Ni3Ir7 [C2/m], (11-2) surface by RPBE -> ΔE_H (RPBE) -0.45 eV, E_ads of CH3 (RPBE) 0.61 eV, E_ads(H) − E_ads(CH3) (RPBE) -1.06 eV
Zr5As2Te4(20-1) surface [No. 12], slab: large by RPBE -> ΔE_H (RPBE) -0.13 eV
U2O2Se [P-3m1], (01-11) surface by RPBE -> ΔE_H (RPBE) 0.48 eV
Ca5Pd6Ge6 [Im-3m] by RPBE (remark: −0.62 eV on another face) -> ΔE_H (RPBE) -0.062 eV
Hf6OsBi2(10-10) surface [No. 189] by RPBE -> ΔE_H (RPBE) -0.963 eV
Hf4BN2(10-17) surface [No. 166], slab: large by RPBE -> ΔE_H (RPBE) -1.32 eV
Ti3Co2Ga3(10-10) surface [No. 189] by RPBE -> ΔE_H (RPBE) -0.75 eV, E_ads of OH (RPBE) -1.549 eV, E_ads(H) − E_ads(OH) (RPBE) 0.80 eV
La4Sb2Te [I-42d], (001) surface by RPBE -> ΔE_H (RPBE) -0.65 eV
Hf4NbN5(10-10) surface [No. 187], slab: large by RPBE -> ΔE_H (RPBE) -0.95 eV, ΔE_S (RPBE) -2.87 eV, difference in energy of adsorption (H minus S) at the GGA-RPBE level 1.92 eV
ZrMoSb4(20-1) surface [No. 8] by RPBE -> ΔE_H (RPBE) -0.06 eV, ΔE_S (RPBE) -0.98 eV, difference in energy of adsorption (H minus S) at the GGA-RPBE level 0.91 eV
beta1-NdMg3(110) surface by RPBE -> ΔE_H (RPBE) -0.454 eV, E_ads of CO (RPBE) -1.55 eV, E_ads(H) − E_ads(CO) (RPBE) 1.10 eV
Zr3GaN(010) surface [No. 63], slab: large by RPBE -> ΔE_H (RPBE) -0.992 eV
TiO(10-11) surface [No. 189] by RPBE -> ΔE_H (RPBE) -0.755 eV
CaCu2Si(0001) surface [No. 194] by RPBE -> ΔE_H (RPBE) -0.57 eV, E_ads of OH (RPBE) -2.15 eV, E_ads(H) − E_ads(OH) (RPBE) 1.58 eV
V3Se4(20-1) surface [No. 12], slab: large by RPBE -> ΔE_H (RPBE) 0.67 eV
CuAg(001) surface [No. 129] by RPBE (remark: relaxed again to a volume 8% larger than its try's) -> ΔE_H (RPBE) 0.41 eV, E_ads of OH (RPBE) 0.55 eV, E_ads(H) − E_ads(OH) (RPBE) -0.13 eV
Hf3Zr2N4(31-2) surface [No. 12] by RPBE -> ΔE_H (RPBE) -0.438 eV
Y2Pt4Ga3(010) surface [No. 64] by RPBE -> ΔE_H (RPBE) -0.36 eV
Hf3Si2 [P4/mbm] by RPBE -> ΔE_H (RPBE) -1.075 eV
Rh3Se8 [R-3], (10-11) surface by RPBE -> ΔE_H (RPBE) -0.25 eV, ΔE_O (RPBE) 1.82 eV, difference in energy of adsorption (H minus O) at the GGA-RPBE level -2.07 eV
LaAu11Zn(010) surface [No. 12] by RPBE -> ΔE_H (RPBE) 0.16 eV, ΔE_Cl (RPBE) -0.33 eV, difference in energy of adsorption (H minus Cl) at the GGA-RPBE level 0.49 eV
Hf2TaN4(111) surface [No. 227], slab: large by RPBE -> ΔE_H (RPBE) -1.185 eV
Cu2Mn3O8(100) surface [No. 12] by RPBE -> ΔE_H (RPBE) -1.03 eV, E_ads of CH3 (RPBE) 0.32 eV, E_ads(H) − E_ads(CH3) (RPBE) -1.35 eV
Y2Zr2N3(31-1) surface [No. 12] by RPBE -> ΔE_H (RPBE) -0.77 eV, ΔE_Cl (RPBE) -2.73 eV, difference in energy of adsorption (H minus Cl) at the GGA-RPBE level 1.96 eV